- Ag atom dissolved interstitially in amorphous Ta₅₀C₂₅N₂₅, relaxed from the largest voids, mean over sites: r²SCAN (remark: a learned potential made the glass) Q_B(Ag) at the TS of the lowest-E_a hop -0.05 e, V_Bader(Ag) at the lowest-barrier saddle point 17.1 Å3, magnetic moment of Ag at the easiest hop's saddle 0.0 μ_B, nearest-neighbor distance of Ag at the saddle point of the lowest-barrier hop 2.15 Å
- reaction of NH₃ with SiF(OH)₂(OSiH₃) in water to give SiF(OH)₂(NH₂) and SiH₃(OH), undissociated molecules at 1 mol/L in pure water, no explicit solvent: r²SCAN-D4/SMD//B3LYP-D4 (remark: checked against only a few measurements) ΔG_rxn at 25 °C 46.0 kJ/mol
- (0001)-oriented α-Al₂O₃ with a hydroxylated surface (15.3 bridging OH sites/nm²), band of the umbrella of CH3 bonded to C (2 modes per cell) at the reacting site after the step O-H* + Hf(MeCp)2Me(OMe) → O-Hf(MeCp)2(OMe)* + CH4, 1.4 nm² cell: r²SCAN+rVV10 (remark: the product may have lower forms) assigned motion's contribution to the vibrational band 73 %
- InGaZnO₄ (amorphous), Zn atom (neighbours O at 1.92, 1.93 and 2.01 Å; H at 1.66 Å; nearest metal Zn at 2.93 Å; 1.66 Å from the defect) at interstitial H (charge -1; as H on metal; nearest metals Zn at 1.7 Å, Zn at 1.7 Å, Ga at 2.8 Å, Zn at 3.4 Å and Ga at 3.5 Å): HSE06 ΔSCF on r²SCAN geometries (remark: not checked against measurements; a learned potential made the glass; usually not the lowest form at this charge; includes a lasting rearrangement of the glass; without the cell's charged background, about 0.2 eV higher per unit of positive charge) XPS chemical shift ΔE_b of the Zn 2p level relative to its mean in the defect-free film -0.28 eV
- orthorhombic Hf₀.₅Zr₀.₅O₂(100)/amorphous SiO₂ stack, Si atom (bonded to 4 O at 1.60 to 1.63 Å; 0.6 Å into the amorphous SiO2 from the interface) in a stack: HSE (remark: one small model of the interface; the alloy is an ordered stand-in) ground-state intrinsic atomic orbital charge q_IAO of Si 1.75 e
- OH-covered SiO₂ (0001) surface (α-quartz model) with 9.7 silanediol-type hydroxyls per nm², counted as OH, etch step (*O)2SiF(OH) + HF(g) + HF(g) → (*O)SiF2(OH) + *OH + HF(g) (HF breaking the Si-O back bond, with a second HF as the proton's relay), 1.44 nm² cell: ωB97M-V//r²SCAN+rVV10 (remark: not checked against measurements; a better way to the gas may need less) desorption energy (E_des) of the gas-phase product 0.46 eV
- TiCpCl3 adsorbed on Al-terminated γ-TiAl(110): detailed balance with unit sticking on rev-vdW-DF2 (remark: this method missed its lab check on binding energies) log10(k_des/s⁻¹) at 200 °C 7.5, log10(k_des/s⁻¹) at 300 °C 9.1, log10(k_des/s⁻¹) at 400 °C 10.1
- zincblende AlP, La_Al center: r²SCAN (remark: this charge state isn't settled) d_NN(La–P) at q = +2 2.77 Å, distance of the La atom from the lattice site, charge +2 0.99 Å, d_NN(La–P) at q = +1 2.72 Å, distance of the La atom from the lattice site, charge +1 0.80 Å, d_NN(La–P) at q = 0 2.69 Å, distance of the La atom from the lattice site, charge 0 0.75 Å
- amorphous phase of HfSiO₄, reaction Hf-O + HCl → Hf-Cl + H-O of one molecule with one Hf-O bond, at one 2.16 Å bond picked as typical, with the attacked Hf bonded to 7 O, and the leaving O to 1 Si and 2 Hf at angles of 91° and 137° to the bond: r²SCAN on r²SCAN+rVV10 geometries (remark: barely checked against measurements; a learned potential made the glass; probably about 0.2 eV too low, to judge by coupled cluster on molecules; the search is unsure in glasses with a metal; the attacked bond doesn't fully break) transition state energy E_TS (referenced to the free gas and pristine glass) 0.75 eV, energy barrier relative to the most stable pre-reaction complex at the bond 0.43 eV
- wurtzite GaN (P6₃mc, no. 186), Sc_Ga–V_Ga center, net spin 2 μB at charge +1 and 3 μB at charge 0: DD-r²SCAN (remark: may be a broken-symmetry spin state; the spin is unsure; the pair isn't bound at some charges; such values missed their lab check) photoluminescence linewidth at 0 K for recombination of a conduction-band electron with the defect in charge state +1 0.32 eV
- a-Al₂O₃-coated a-In₃GaZn₂O₈, Zn atom (bonded to 4 O at 1.92 to 2.07 Å; 0.8 Å into the amorphous In3GaZn2O8 from the interface) in a stack: PBEsol ΔSCF on HSE06 geometries (remark: atoms' shifts narrowly missed their lab check; one small model of the interface) Zn 2p XPS peak shift towards higher binding energy from the average position inside the amorphous In₃GaZn₂O₈ 0.33 eV, initial-state Zn 2p CLS (vs. a-In₃GaZn₂O₈ interior average) 0.04 eV, final-state contribution to the Zn 2p core-level shift relative to the mean line inside the amorphous In₃GaZn₂O₈ 0.29 eV
- Al (Fm3̄m, no. 225), suspended (100)-oriented film, 0.4 nm in thickness,, 2 atomic layers: RPBE on rescaled r²SCAN geometries g(E_F), electronic density of states per atom at the Fermi level 0.516 states/(eV atom)
- reaction Ru(EtCp)(dmpd)* → Ru(cyclo[C(CHCH3)CHCHCHCH])(dmpd)* + H* on Ru(0001) precovered with 5.0 H per nm², 1.59 nm² cell, dmpd: 2,4-dimethylpentadienyl: r²SCAN+rVV10//rev-vdW-DF2 (remark: the same calculation in rev-vdW-DF2 missed its lab check on clean surfaces' barriers; the search may have missed a lower arrangement of the layer) reaction barrier measured from the adsorbed reactant 0.26 eV, transition-state energy relative to that on the clean surface, both referenced to the gas phase 0.07 eV
- cassiterite (SnO₂), N_O–Hᵢ center, charge +1, spin 1/2, about Cs symmetry, nucleus: Sn with 5 O at 2.03 to 2.07 Å and 1 N at 2.13 Å, 2.13 Å from the atom with the most spin: HSE (remark: a lower, rearranged state exists) atomic spin population (Voronoi partitioning) -0.005 electrons, s-orbital spin population in the atom's PAW sphere -0.006 electrons, p-projected spin magnetization within the atom's PAW sphere -0.008 electrons, d-projected spin magnetization within the atom's PAW sphere 0.001 electrons, N_f↑ − N_f↓ in the atom's PAW sphere 0.003 electrons
- W (Pm3̄n, no. 223), W vacancy diffusion, self-diffusion: PBEsol on r²SCAN geometries (remark: not checked against measurements) migration barrier in all three dimensions 2.78 eV
- fluorinated β-Ga₂O₃ (010) surface with an F coverage of 11.6 nm⁻², reaction Ga* + TMEDA(g) → Ga(TMEDA)* (TMEDA = tetramethylethylenediamine) at a top Ga atom (originally bonded to 3 F and 2 O), 1.37 nm² cell: HSE06-D3(BJ)//r²SCAN+rVV10 (remark: not checked against measurements; the surface is metastable, as it has a lower form) ΔE of ligand uptake -2.59 eV